crystal	case	theory	remark	transition level above valence band of amorphous HfO2 (0/-2) [eV]
Hf-site Mg near the a-HfO$_{2}$/a-SiO$_{2}$ interface	distance to interface 2 = 0.2 Å, in a-SiO$_{2}$, O coordination number 7	HISS	one site in one model; includes a wider rearrangement of the stack; involves a charge at which the stack's own anions bond to each other; not converged with the cell's size; the same calculation in HSE06 missed its lab check	1.95